Simulation summary

Q: What does r²SCAN give for Zn3In3Al4SnSbN12 (space group P1)?
A: The energy of formation is -0.56 eV/atom.

Task: estimate the r²SCAN result for Pt8Al (space group I4/mmm).
Answer: net moment 0.00 μB/atom